[DFT-LDA] ZnAgCu (#156): mean density of states in a window of roughly ±0.2 eV centred on E_F = 0.254 states/eV per atom, ⟨v_F⟩ = 11.18 10⁵ m/s
[r2SCAN+rVV10] HfZrTiSe6 (#156), constrained to the HfZrTiS6 lattice: mean density of states in a window of roughly ±0.2 eV centred on E_F = 0.140 states/eV per atom